a single Sn adatom on Os(0001)
functional: r2SCAN+rVV10
distance to the nearest Os atom (at the easiest hop's saddle): 2.70 Å
height above the clean surface's outermost atom (at the easiest hop's saddle): 2.31 Å
Bader charge (at the easiest hop's saddle): 0.49 e
magnitude of its Hirshfeld spin moment (at the easiest hop's saddle): 0.00 μB